Task: estimate the rev-vdW-DF2 result for the reaction Rh(CH2CHCHCH2)(Cp)* + O* → Rh(cyclo[CCHCHCHCH])(CH2CHCHCH2)* + OH* on Rh(111) precovered with 10.2 O per nm² (A = 1.57 nm²) (remark: this method missed its lab check on clean surfaces' barriers; an adsorbate's ring lies on the surface, and has nearly left its metal; the barrier may be too high, as the path starts above the reactants' lowest state).
Answer: ΔE‡ from the separately adsorbed reactants 1.61 eV

Task: estimate the r2SCAN on HSE06 geometries result for a Hg dopant on a Ga site in zinc-blende GaP (charge 0, spin 1/2, about Cs symmetry, nucleus: P with 4 Ga at 2.36 to 2.37 Å, 3.76 Å from the atom with the most spin, mean of 2 alike) (remark: probably depends on the cell's size; sensitive to the k-mesh; the isotropic part lacks core polarization).
Answer: isotropic hfcc a(³¹P) 23.7 MHz and ³¹P anisotropic hyperfine coupling constant b (A∥ = a + 2b) 15.6 MHz

Q: What does HISS + transition-state theory with r2SCAN prefactors give for amorphous indium tin zinc oxide (In:Sn:Zn = 1:1:1 in atomic ratio) with interstitial hydrogen (averaged across samples) (remark: a learned potential made the glass; the activation energy is too high, to judge by measurements on In-Ga-Zn oxides)?
A: The Arrhenius Ea of defect diffusivity D, charge +1, 100–400 °C is 1.51 eV.

Task: estimate the transition-state theory with Eckart tunneling on PBE0-D3(BJ)//ωB97X-D3(BJ) result for the gas-phase protolysis SiH(CH3)3 + CH3C(O)OH → Si(CH3)3(OC(CH3)(O)) + H2 (remark: the same calculation in ωB97M-V missed its lab check on rates).
Answer: base-10 logarithm of the limiting high-pressure rate constant k∞ in cm³ molecule⁻¹ s⁻¹ at 100 °C -28.8, base-10 logarithm of the limiting high-pressure rate constant k∞ in cm³ molecule⁻¹ s⁻¹ at 200 °C -25.8, base-10 logarithm of the limiting high-pressure rate constant k∞ in cm³ molecule⁻¹ s⁻¹ at 300 °C -23.9 and base-10 logarithm of the limiting high-pressure rate constant k∞ in cm³ molecule⁻¹ s⁻¹ at 400 °C -22.4

Task: estimate the rev-vdW-DF2 result for SiH3CH3 on NiSi(111) (Ni/Si termination) precovered by N,N′-diisopropylacetamidinate at 1.3 per nm² (1.54 nm² cell, iPr-amd: N,N'-diisopropylacetamidinate) (remark: this method missed its lab check on clean surfaces; an adsorbed state may be short-lived).
Answer: energy of adsorption (negative = exothermic) -0.44 eV

Q: What does r2SCAN on HSE06 geometries give for Si on C's site next to Si on C's site in 4H-SiC [P63mc] (4H polytype, charge +1, spin 1/2, on the hexagonal site of C and the hexagonal site of C, about Cs symmetry, nucleus: Si with 2 C at 1.81 Å and 2 Si at 2.17 Å, 2.17 Å from the atom with the most spin)?
A: The ∫(ρ↑ − ρ↓) dV over the atom's Voronoi cell is 0.135 electrons.

Q: What does PBEsol + non-self-consistent spin-orbit coupling on rescaled r2SCAN geometries give for a free-standing 1.62 nm thick (10-10) film of NbSi2 [P6222] (23 atomic layers, both faces Si-terminated and cut 0.66 Å above the next Si layer, 300 K, current along [1-210]) (remark: not checked against measurements)?
A: The ballistic conductance per unit width for a Fermi level shift of -0.2 eV is 5.18 G₀/nm, the ballistic conductance per unit width for a Fermi level shift of -0.1 eV is 4.57 G₀/nm, the ballistic conductance per unit width for a Fermi level shift of +0.1 eV is 3.78 G₀/nm and the ballistic conductance per unit width for a Fermi level shift of +0.2 eV is 4.51 G₀/nm.

Q: What does r2SCAN on HSE06 geometries give for a Pt dopant on a Ge site in argutite (GeO2) (charge +1, spin 1/2, about D2h symmetry, nucleus: Pt with 6 O at 1.91 to 1.95 Å, part of the defect and with the most spin) (remark: transition-metal guests' couplings missed their lab check; the orbital term is left out, and may be large; in a test radical the isotropic part was over 25% off the all-electron value)?
A: The ¹⁹⁵Pt dipolar hyperfine constant A_dip (A∥ = A_iso + 2A_dip) is -159 MHz.

Q: What does DLPNO-CCSD(T)/CBS//B3LYP-D4 plus ωB97M-V/SMD solvation give for NH2OH + SiH2(GeH3)2 → SiH(GeH3)2(ONH2) + H2 (in water) (pure water as a continuum only, non-dissociated solutes at 1 mol/L) (remark: checked against only a few measurements)?
A: The ΔG of reaction (25 °C) is -36.7 kJ mol⁻¹.

Q: What does PW6B95-D3(BJ)//ωB97X-D3(BJ) give for Rh(Me-amd)(CO)2 + NH2 → Rh(CH3NC(CH3)NCH2)(CO)2 + NH3 in the gas phase (Me-amd: N,N'-dimethylacetamidinate) (remark: the same calculation in ωB97M-V missed its lab check on transition metals' reaction enthalpies)?
A: The ΔH_rxn at 298 K is -95.0 kJ mol⁻¹.

Task: estimate the ωB97M-V/SMD//B3LYP-D4 result for the aqueous cleavage of the Si-O bond of SiF3-OSiH3 (a cluster model of SiO2) by F⁻ (no further explicit waters, etchant at 1 mol/L, associative path) (remark: this method missed its lab check; rough, as its top isn't a saddle; with so few waters the barrier may be far off).
Answer: gas-phase electronic contribution to ΔG‡ at 25 °C 196.5 kJ mol⁻¹, continuum solvation contribution to the Gibbs energy of activation at 25 °C -39.4 kJ mol⁻¹, zero-point energy contribution to the Gibbs free energy of activation at 25 °C -6.3 kJ mol⁻¹, thermal enthalpy contribution to the Gibbs free energy of activation at 25 °C 1.4 kJ mol⁻¹ and entropic contribution (−TΔS‡) to the Gibbs free energy of activation at 25 °C -4.6 kJ mol⁻¹

Task: estimate the ωB97M-V/SMD//B3LYP-D4 result for hydrolytic Si–Br bond cleavage by aqueous acid (H3O⁺) in the Si(SiH3)3–Br cluster model of halogen-etched Si (microsolvated by 4 extra waters, 1 mol/L etchant, associative route) (remark: this method missed its lab check; probably too high, as the hydronium must stay beside the bond).
Answer: Gibbs free energy of association of the separated reactants into the reactant complex at 25 °C 31.0 kJ mol⁻¹, relative Gibbs energy of the intermediate adduct (25 °C, separated reactants taken as zero) 35.5 kJ mol⁻¹ and Gibbs free energy of the product complex relative to the separated reactants at 25 °C 46.4 kJ mol⁻¹

Task: estimate the r²SCAN result for a Pd dopant on a Zr site in monoclinic ZrO2 [P2_1/c] (N↑ − N↓ equivalent to 1 μB at q = -3 and 0 μB at q = -4) (remark: it has rearranged away from the named sites; a lower electronic state was found; one vibration describes it poorly; the host also self-traps holes; such values missed their lab check).
Answer: emission FWHM at 0 K for hole capture in charge state -4 0.39 eV

Q: What does PBEsol on HSE06 geometries give for a pair made of a Ta dopant on a Hf site and an interstitial H atom in monoclinic HfO2 [P2_1/c] (charge +1, spin 1/2, about C1 symmetry, nucleus: O with 1 Ta at 2.15 Å and 3 Hf at 2.16 to 2.25 Å, 2.15 Å from the atom with the most spin) (remark: this charge is never the stable one)?
A: The isotropic hyperfine interaction with the oxygen-17 nucleus is -0.65 MHz, the axial component of the ¹⁷O hyperfine tensor, (A∥ − A_iso)/2 is -3.24 MHz, the oxygen-17 quadrupole coupling constant (QCC) is 1.02 MHz and the ∫(ρ↑ − ρ↓) dV over the atom's Voronoi cell is 0.030 electrons.

Q: What does RPBE//r2SCAN+rVV10 give for the reaction N(g) → N(surface) on restructured C54 TiSi2(001) with 3.8 N nm⁻² adsorbed on the initially bare surface (cell area 1.57 nm²) (remark: not checked against measurements; a rebuilt layer, which a real surface needn't reach)?
A: The ΔEr averaged over coverage from 0 to this value is -6.11 eV.

Q: What does transition-state theory on HSE06-D3(BJ)//r2SCAN+rVV10 give for the etch step (*N)2(*NH)SiF + HF(g) → (*N)(*NH)SiF2 + *NH (HF breaking the Si-N back bond (to *N)) on β-Si3N4(0001) with 6.0 OH and 6.0 NH per nm² (1.50 nm² cell) (remark: r2SCAN+rVV10 missed its lab check on barriers; a higher saddle may lie on the way; the saddle may be that of another motion; the surface is metastable, as it has a lower form)?
A: The log10(k/s⁻¹) for barrier crossing from the adsorbed state at 25 °C is -12.4, the log10(k/s⁻¹) for barrier crossing from the adsorbed state at 250 °C is -2.1 and the log10(k/s⁻¹) for barrier crossing from the adsorbed state at 600 °C is 3.4.

Q: What does r²SCAN give for Pd on Ti's site in Ti3SiC2 [P63/mmc] (the lowest of the inequivalent sites)?
A: The Pd Bader charge is -0.21 e, the Pd magnetic moment is 0 μ_B, the relaxation volume ΔV_rel is -0.1 Å^3, the d_min(Pd-C) is 2.28 Å and the d_min(Pd-Si) is 2.53 Å.

Task: estimate the ωB97M-V/C-PCM//B3LYP-D4 result for the cleavage of the Si-C bond of Si(OH)3-CF3 by water in aqueous solution, with Si(OH)3-CF3 as a cluster model of a low-k film as made or after a plasma (microsolvated by 3 additional waters, in pure water, associative channel) (remark: this method missed its lab check; the change with temperature is unreliable).
Answer: log10 of the Eyring rate constant per bond (s⁻¹) in pure water at 80 °C -3.5 and log10 of the Eyring rate constant per bond (s⁻¹) in pure water at 160 °C -2.3

Task: estimate the harmonic transition-state theory on rev-vdW-DF2 result for the elementary step Si2Cl6* → SiCl2SiCl3* + Cl* on the Si termination of TaSi2(10-12) at 15.7 nm⁻² F precoverage (A = 1.53 nm²) (remark: this method missed its lab check on clean surfaces' barriers; the layer has a lower arrangement that the search missed; the barrier may be far too high, as the path may not begin at the reactant's lowest pose; the surface itself rearranges; counts from the reactant's rearranged layer; the top may be too high, as its layer is in a higher form than the reactant's; the search may have missed a lower arrangement of the layer; may include a further rebuilding of the surface; no saddle was found on the path; may be too fast, as any rise to the separated fragments isn't counted).
Answer: log₁₀ of the reaction probability per gas-surface collision at 300 °C, without blocking by the layer -21.0

Q: What does RPBE on r2SCAN geometries give for a substitutional Bi dopant in W [Pm-3n] (most favorable crystallographically distinct site) (remark: not checked against measurements)?
A: The heat of solution of Bi from bulk bismuth is 3.75 eV.

Task: estimate the LAK on r2SCAN geometries result for an In atom (neighbours O at 2.12, 2.13, 2.18 and 2.32 Å; nearest metal Ga at 2.97 Å; 1.69 Å from the defect) with the most spin in its sphere at an O vacancy with one H 3.1 Å away (charge 0; as H on metal; the missing O was bonded to 1 In, 1 Ga and 1 Zn; the metals nearest to the vacant site are In at 1.7 Å, Zn at 2.2 Å, Zn at 3.2 Å, In at 3.4 Å and Ga at 3.4 Å) in amorphous InGaZnO4 with a low mass density of 4.75 g cm⁻³ (remark: a learned potential made the glass; this form is never the stable one in HSE06).
Answer: s-channel spin population in the atom's projector augmented-wave sphere 0.184 electrons, np↑ − np↓ within the atomic PAW sphere 0.099 electrons and spin-up minus spin-down d occupation in the atom's PAW sphere -0.005 electrons

Task: estimate the binary-encounter-Bethe (BEB) theory on G0W0 levels//ωB97X-D3(BJ) result for gaseous TiCp(NH2)3 (name: triamido(cyclopentadienyl)titanium) (remark: not checked against measurements).
Answer: Maxwellian electron-impact ionization rate coefficient at Te = 2 eV 1.2e-15 m³/s, Maxwellian electron-impact ionization rate coefficient at Te = 3 eV 7.6e-15 m³/s, Maxwellian electron-impact ionization rate coefficient at Te = 5 eV 4.2e-14 m³/s and Maxwellian electron-impact ionization rate coefficient at Te = 10 eV 1.9e-13 m³/s

Task: estimate the GGA-PBEsol result for Be-alloyed rock-salt MgO containing 8 Be in place of Mg per 16 formula units (most stable of the configurations tested, unstressed I41/a structure) (remark: not checked against measurements; the rock-salt cell is probably only metastable; the rock-salt cell is far from its ideal form).
Answer: lowest non-acoustic phonon frequency at the gamma point (32-atom cell, LO-TO splitting omitted) 128 1/cm and highest Γ-point optical phonon frequency (32-atom cell, without LO-TO splitting) 921 1/cm

Task: estimate the PBEsol on HSE06 geometries result for Zn on Si's site next to interstitial Co in diamond cubic Si [Fd-3m] (charge 0, spin 1/2, about Cs symmetry, nucleus: Si with 4 Si at 2.34 to 2.36 Å, 4.8 Å from the atom with the most spin) (remark: the ground state is unsure; may be spin-contaminated).
Answer: ∫(ρ↑ − ρ↓) dV over the atom's Voronoi cell -0.013 electrons

Task: estimate the r2SCAN on HSE06 geometries result for a Ti dopant on a Ga site in zinc-blende GaAs [F-43m] (net charge -1, total spin 1, approximate point group Td).
Answer: net spin magnetization summed over all As sites 0.16 electrons, net spin magnetization summed over all Ga sites 0.20 electrons and net spin magnetization summed over all Ti sites 1.64 electrons

Q: What does r2SCAN on HSE06 geometries give for Cu on La's site in hexagonal La2O3 [P-3m1] (charge -1, spin 1/2, about Cs symmetry, nucleus: Cu with 4 O at 1.93 to 2.12 Å and 2 La at 3.20 Å, part of the defect and with the most spin) (remark: transition-metal guests' couplings missed their lab check; the orbital term is left out, and may be large)?
A: The dipolar ⁶³Cu hyperfine coupling A_dip (A∥ = A_iso + 2A_dip) is -227 MHz.

Q: What does r²SCAN give for polar orthorhombic (Pca21) Hf0.5Zr0.5O2 with Ge on 6.25% of the cation sites and Ce on 6.25% of the cation sites (stress-free, one quasi-random Hf14Zr14Ge2Ce2O64 cell, single domain, axis 1 the long one and 3 along the polarization as counted from fluorite) (remark: not checked against measurements)?
A: The piezoelectric modulus e33 is -1.79 C/m², the piezoelectric modulus e31 is -2.26 C/m², the piezoelectric modulus e32 is -1.75 C/m², the piezoelectric modulus e15 is -0.47 C/m² and the piezoelectric modulus e24 is 1.05 C/m².

Q: What does rev-vdW-DF2 give for SiH3 on Si-terminated Mo3Si(110) with 17.0 O atoms per nm² preadsorbed (A = 1.35 nm²) (remark: the surface itself rearranges; the layer rearranges into a lower form than its reference; the layer has a lower arrangement that the search missed; the search may have missed a lower arrangement of the layer; may include a further rebuilding of the surface)?
A: The shortest bond from adsorbate Si to surface Si is 2.33 Å and the r(Si–H) within the adsorbate is 1.49 Å.

Q: What does r²SCAN give for polar orthorhombic (Pca21) Hf0.5Zr0.5O2 with Y on 3.12% of the cation sites and P on 3.12% of the cation sites (stress-free, one quasi-random Hf15Zr15YPO64 cell) (remark: not checked against measurements)?
A: The a lattice parameter is 5.284 Å, the b lattice parameter is 5.058 Å and the lattice parameter c is 5.099 Å.

Q: What does PBEsol with a finer k-mesh on r2SCAN+rVV10 geometries give for the Pd(001)/wz-AlN(0001)/Pd(001) heterostructure under short-circuit conditions (tFE = 8 cation layers, Pd (FCC) strained to match the FE, single domain, abrupt metal/FE interfaces) (remark: the same calculation in HSE06 missed its lab check)?
A: The n-type SBH (polarization away from the interface) is 3.14 eV, the Schottky barrier for electrons ΦBn (P toward the contact) is 2.70 eV, the hole SBH at the interface on the tail side of the polarization vector is 1.06 eV and the depth of the valence-band maximum below the electrode Fermi level (P toward the interface) is 1.51 eV.

Task: estimate the HSE06 result for interstitial H near the interface of SiO2 on 4H-SiC(11-20) (4.3 Å into the amorphous SiO2 from interface 1, bonded to 1 O at charge +1, bonded to 1 Si at charge -1) (remark: one site in one model; a metastable level; its rebonding leaves an atom further out short of a bond; the H stays a proton, with its electrons on the stack's own atoms; not converged with the cell's size; this method missed its lab check).
Answer: thermodynamic transition level ε(+1/0) relative to the 4H-SiC valence band maximum 2.71 eV, ε(+1/0) relative to the conduction band minimum of 4H-SiC, measured downward 0.43 eV, thermodynamic transition level ε(+1/0) relative to the valence band maximum of amorphous SiO2 5.02 eV and energy from the +1/0 transition level up to the amorphous SiO2 CBM 2.45 eV

Task: estimate the r²SCAN result for cleavage fracture on (100) planes in BaSnO3 [Pm-3m] (cubic perovskite, interplanar spacing 2.07 Å at the cleavage plane, asymmetric termination with Ba+O on one face and Sn+O on the other).
Answer: rigid decohesion energy at an opening of 0.15 Å 0.109 J m⁻², rigid decohesion energy at an opening of 0.3 Å 0.346 J m⁻², rigid decohesion energy at an opening of 0.41 Å 0.550 J m⁻², rigid decohesion energy at an opening of 0.45 Å 0.625 J m⁻², rigid decohesion energy at an opening of 0.6 Å 0.900 J m⁻² and rigid decohesion energy at an opening of 0.8 Å 1.229 J m⁻²